Simulation summary

When the reaction Ni(C2H5)Cl* → NiCl* + C2H5* on Al-terminated Ni2Al3(10-11) is calculated with rev-vdW-DF2 (remark: this method puts whole depositions too far uphill), the ΔE of reaction with adsorbates at infinite separation is -0.37 eV.

When N on the O site in HfO2 (space group Pca21, No. 29) (q = +1, 3-coordinate O site, point group C1) is calculated with PBEsol at r2SCAN's lattice, the N–O bond length at the defect is 1.526 Å.

When a C atom (in C2H5; bonded to 3 H and C) of reacted ZnEt2 (split into C2H5ClZn (with Cl from the slab, on Cl) and C2H5 (on Ge)) on dimerized (100) surface of Si0.5Ge0.5 with (2×1) periodicity and one chlorine atom adsorbed on each dimer atom (areal coverage of 0.82 per square nanometer) is calculated with r2SCAN ΔSCF on r2SCAN+rVV10 geometries (remark: not checked against measurements; one random arrangement of the alloy; other products may be lower), the C 1s chemical shift with respect to C bonded to 3 H and C in diethylzinc vapor is -0.58 eV, the initial-state part of the C 1s shift (relative to C bonded to 3 H and C in gaseous ZnEt2) is 1.09 eV and the ΔEFS(C 1s) relative to C bonded to 3 H and C in gaseous ZnEt2 is -1.67 eV.

When an SnS-type monolayer of PbGeSSe (Ge and Se above, Pb and S below) (in a form that is relaxed from a start with the two planes slid opposite ways, and the metals close together between the chalcogens, on the polar form's lattice) is calculated with DFT (LDA) (remark: not checked against measurements), the ΔE vs. the polar structure is 417.97 meV per 4-atom cell.

We ran LAK on r2SCAN geometries on an In atom (bonded to 5 O; 3.99 Å from the defect) at an O vacancy (charge 0; the missing O was bonded to 1 In, 1 Ga and 1 Zn; nearest metals Ga at 1.7 Å, In at 1.8 Å, Zn at 1.9 Å, Ga at 3.7 Å and In at 4.0 Å) in amorphous oxide with a metal composition of In:Ga:Zn = 1:2:1 (remark: such values missed their lab check, which had only other elements; a learned potential made the glass) and found that its ¹¹⁵In nuclear quadrupole coupling constant (C_Q) is -242 MHz.

We ran rev-vdW-DF2 on AlH2(N(CH3)2) adsorbed on Al-terminated NiAl(100) and found that its intramolecular Al–H bond length of the adsorbed species is 1.86 Å.

We ran rev-vdW-DF2 on HCOOH* → HCO* + OH* on molybdenum(110) with a preadsorbed acac layer of 2.3 acac per nm² (1.75 nm² cell, acac: acetylacetonate) (remark: the layer has a lower arrangement that the search missed) and found that its C-O bond length in the transition state (breaking bond) is 1.78 Å, its magnitude of the imaginary vibrational wavenumber at the saddle point, slab kept rigid is 364 cm-1, its transition-state net Bader charge of the adsorbate is -1.08 e and its ΔZPE‡ (forward) is -0.07 eV.

When a near-interface Si vacancy in a pseudomorphic Si0.5Ge0.5/Si(001) heterostructure (located in Si, interface 1 at a distance of 3.4 Å) is calculated with TASK (remark: one site in one model; one charge is only metastable; the same calculation in HSE06 missed its lab check), the thermodynamic charge-state transition energy (+2/+1) from the valence band top of Si0.5Ge0.5 is -0.49 eV and the thermodynamic charge-state transition energy (+1/0) from the valence band top of Si0.5Ge0.5 is -0.38 eV.